Simulation summary

Sr5TeSe4 (space group R-3m) / r²SCAN+rVV10 / volume per atom: 31.7 Å3/atom
Sb4SiS8 (space group F-43m) / r2SCAN / shear modulus: 3 GPa / E: 9 GPa